Computed values

- Ti substituting for Ni at the Σ3 (112)[1-10] symmetric tilt grain boundary in CsCl-type NiAl, substituting for Ni 2.4 Å from the boundary plane, one solute atom per 0.80 nm²: r²SCAN (remark: not checked against measurements) segregation energy E_seg (zero: solute substituting in bulk NiAl, negative: bound) -0.12 eV